We ran DD-r2SCAN on F on O's site next to Si on Zr's site in monoclinic ZrO2 (P21/c) (in its lowest form at each charge) (remark: not checked against measurements) and found that its lowest diagonal component of the elastic dipole tensor in its principal axes, for charge state +1 and a Fermi level at the valence band edge (positive if it swells the crystal) is -12.0 eV, its intermediate principal double-force moment of the defect (elastic dipole, positive = expansive), charge +1, Fermi level at the top of the valence band is -10.4 eV and its P_max(q = +1, EF = E_VBM), largest eigenvalue of the elastic dipole tensor (positive = expansion) is 5.1 eV. When the band of the scissor of SiH2 bonded to two Si (one mode per cell) at the reacting site before the step SiH2* → Si* + H2(g) (bridging the two atoms of one dimer (Si and Si)) on slab of Si(001) with an otherwise unterminated 2×1 surface (2.4 nm² surface cell) is calculated with GGA-PBEsol (remark: not checked against measurements; rough, from few k-points), the IIR per cell (in-plane, x + y) is 1.5 km/mol. When W on In's site next to interstitial O in InGaZnO4 (P2/m) (Ga and Zn ordered in rows, charge +3, on the In site with 6 O at 2.17 to 2.23 Å and the O site with 1 Ga at 1.94 Å and 3 In at 2.21 to 2.23 Å, atom: O with 1 O at 1.44 Å and 1 W at 2.01 Å, part of the defect) is calculated with HSE06 ΔSCF on r2SCAN geometries (remark: such values missed their lab check), the O 1s binding energy minus its site-averaged value in the defect-free lattice is 2.96 eV. We ran r2SCAN meta-GGA on polar o-ZrO₂ with 18.8% of the cations replaced by Gd and 4.69% of the O sites left vacant as compensation (zero external stress, one Zr₂₆Gd₆O₆₁ SQS supercell, one domain, index 1 for the long axis and 3 for the polar axis, pointing along P relative to fluorite) (remark: not checked against measurements; the polar phase is strongly distorted; a more distorted form of the stress-free polar phase is lower; linear only in small strains) and found that its piezoelectric tensor element e31 is -0.08 C/m2, its piezoelectric tensor element e32 is -0.48 C/m2, its piezoelectric tensor element e15 is 0.12 C/m2 and its piezoelectric tensor element e24 is 0.75 C/m2. When the reaction O-[C4H12NSi]* + Mo(NMe2)4 → O-Mo(NMe2)3* + [C4H12NSi]NMe2 (Mo(NMe2)4 = tetrakis(dimethylamido)molybdenum) at a full inhibitor layer of bis(dimethylamino)dimethylsilane (bound by SiMe2(NMe2)2 + H* → SiC4H12N* + C2H7N; 1.8 per nm²) on a-Al₂O₃ with a surface OH coverage of 7.2 per nm² (lateral cell area 1.11 nm², under 10 Pa of gas) is calculated with transition-state theory on optB88-vdW//r2SCAN+rVV10 (remark: not checked against measurements; an unconfirmed saddle; its electronic state is in doubt; one patch of a glass that a learned potential made; the slab has a lower form; with estimated vibrations), the log10 of the net rate per site in s⁻¹ at 150 °C, for this reaction in the absence of competing ones is -26.2, the log10 of the net rate per site in s⁻¹ at 250 °C, for this reaction in the absence of competing ones is -22.2 and the log10 of the net rate per site in s⁻¹ at 350 °C, for this reaction in the absence of competing ones is -19.5. When an ordered monolayer of the carboxylic acid C19H38O2 (R-COOH → RCOO* + ½ H2, R = octadecyl) on bare Au(111) (4.58 molecules per nm², 1 per cell) is calculated with rev-vdW-DF2 (remark: this kind of calculation missed its lab check; without the herringbone reconstruction), the adlayer thickness from the outermost atom of the uncoated surface to that of the adsorbates, disregarding hydrogen is 21.1 Å. When a C atom (bonded to H, 2 C and Mg; one of 4 alike) of intact adsorbed MgCp2 on bare Ir(111) surface (surface coverage 0.98 nm⁻²) is calculated with PBEsol ΔSCF on r2SCAN+rVV10 geometries (remark: not checked against measurements; partly dissociated, with a bond stretched by over 18%; a charge-transfer final state, so the main line may lie higher), the core-level C 1s binding-energy shift (relative to C bonded to H, 2 C and Mg in gaseous MgCp2, after adding the adsorbate-free surface's work function) is -0.14 eV. We ran r2SCAN+rVV10 on a pseudomorphic Nb film on Au(110) and found that its ε∥ relative to fcc (110) at the same atomic volume (+ tensile, − compressive) is -1.2 %.